{"compound": "zirconium niobium oxide (ZrNbO4)", "space_group": "R-3m, #166", "method": "DFT-r2SCAN", "average volume per atom [A^3/atom]": 11}